## NiZnAs (P4/nmm), neutral Zn-on-Ni antisite, 24-atom cell, from the pure elements
PBEsol results
E$_{form}$: 1.0 eV

## Mg2SiTe4 (I-42m), As substituting for Te, 1 in 20
HLE17 results
net μ$_{spin}$ per cell: 1 Bohr magnetons
largest local spin magnetic moment μ$_{spin}$: 0.439 Bohr magnetons

## Sc$_{8}$GeAs$_{5}$ (I$\bar{4}$), Lu at the Sc position (site 2 of 2), 1 out of 16
r²SCAN results
D(E) averaged from about 0.4 eV below to about 0.4 eV above E$_{F}$: 0.854 states/eV per atom

## BiAs$_{3}$ (R$\bar{3}$m), neutral missing As atom, in the arsenic-rich limit, using a cell of 32 atoms
LDA results
E$_{form}$: 1.0 eV

## Pb$_{3}$SeTe$_{2}$ (P4/nmm), (001)-oriented surface, 18.8 Å thick
r²SCAN results
electron affinity χ: 3.7 eV

## Pd8Si2P (C2/m), (110) surface, 3.9 Å film
HSE06 results
D(E) averaged from about 0.2 eV below to about 0.2 eV above E$_{F}$: 0.371 states/eV per atom

## ordered Hf$_{0.5}$Zr$_{0.5}$NbSn (Fmm2)
HSE06 results
D(E) averaged from about 0.4 eV below to about 0.4 eV above E$_{F}$: 0.434 states/eV per atom

## CaMgAl$_{4}$ (F$\bar{4}$3m), Y at the Ca position, 1 out of 8
PBEsol results
remark: doubtful
D(E) averaged from about 0.4 eV below to about 0.4 eV above E$_{F}$: 0.554 states/eV per atom

## MgZrSb (P4/nmm)
SOGGA results
ΔH$_{f}$: -0.6 eV atom⁻¹

## ZnO (I4/m), (110) surface, 11.6 Å film
r²SCAN results
calculated lowest direct band-gap energy E$_{dir}$: 1.821 eV
measured: bulk ZnO (hexagonal, P63mc): band gap 3.35 eV

## Zr$_{3}$GeO$_{8}$ (I$\bar{4}$2m), C at the O position (4-fold site), 1 out of 16
r²SCAN results
net μ$_{spin}$ per cell: 2 Bohr magnetons
largest local spin magnetic moment μ$_{spin}$: 0.985 Bohr magnetons

## In2PSb (Ima2), (100) surface, 10.9 Å film
HISS+SOC results
calculated band gap: 1.3 eV